DFT results

Compound & Space group & Method & Conduction-band effective mass at 6° from [10−1] [mₑ] & Effective mass of electrons in the plane perpendicular to that direction [mₑ] \\
\hline
Ba6BiSb2As & P2_1/c & r2SCAN+rVV10 & 0.25 & 0.29 \\